Simulation summary

crystal, symmetry, functional, average volume per atom [A^3/atom]
HfCu2Zn, Fm-3m, r2SCAN+rVV10, 14
Mg26CoO27, Fm-3m, r2SCAN meta-GGA, 9
Ce2SbTe, P4/mmm, r2SCAN+rVV10, 33
Na7LiLu8S16, R-3m, HSE06 hybrid DFT, 22